We ran PBE0-D3(BJ)//ωB97X-D3(BJ) on the reactant complex of the gas-phase abstraction Cu(Me-amd) + OH → Cu(CH3NC(CH3)NCH2) + H2O (doublet; Me-amd: N,N'-dimethylacetamidinate) (remark: not checked against measurements) and found that its enthalpy at 298 K relative to the separated reactants is -290.3 kJ/mol.
When AlH2(Cp)* → AlH2* + (Cp)* on Al/Co-terminated CoAl(110) is calculated with harmonic transition-state theory on r²SCAN+rVV10//rev-vdW-DF2 (remark: the same calculation in rev-vdW-DF2 missed its lab check on barriers; an adsorbate's ring lies on the surface, and has nearly left its metal; the energy of spin polarization is rev-vdW-DF2's; the program warned about an electronic state; the slab's lower magnetic state isn't used), the log10 of the forward rate constant in s⁻¹ (200 °C) is 5.5, the log10 of the forward rate constant in s⁻¹ (300 °C) is 6.9 and the log10 of the forward rate constant in s⁻¹ (400 °C) is 7.9.
When B on Si's site next to N on O's site in alpha-quartz SiO2 (P3221) (in its lowest form at each charge) is calculated with HSE (remark: the spin is unsure; the supercell may bias an open shell's anisotropy; its two charges lie on unlike sites or axes; not checked against measurements), the transition level above the valence band top at a hydrostatic volume change of -1.5% (+1/0) is 2.396 eV, the transition level above the valence band top at a hydrostatic volume change of +1.5% (+1/0) is 2.249 eV, the transition level above the valence band top at -2% biaxial strain in the (001) plane (+1/0) is 2.671 eV, the transition level above the valence band top at +2% biaxial strain in the (001) plane (+1/0) is 1.905 eV, the transition level above the valence band top at -1% strain under uniaxial stress along [100] in the most favourable orientation (+1/0) is 2.504 eV and the transition level above the valence band top at +1% strain under uniaxial stress along [100] in the most favourable orientation (+1/0) is 2.276 eV.
We ran rev-vdW-DF2 on the reaction Ir(EtCp)(cod)* → Ir(cod)* + (EtCp)* on Ir(211) precovered with 7.7 NH per nm² (1.82 nm² cell, cod: 1,5-cyclooctadiene) (remark: this method missed its lab check on clean surfaces' barriers; the saddle has no imaginary mode on a rigid slab; the clean surface was searched harder than the layer; DFT didn't follow the whole path; it binds differently on the clean surface) and found that its energy of the transition state less that on the clean surface, both relative to the gas is 3.91 eV.